Simulation summary

## villiaumite (sodium fluoride)
LDA results
E_form: -2.88 eV per atom
expt.: formation enthalpy -136.3 kcal/mol (NaCl structure, 298 K)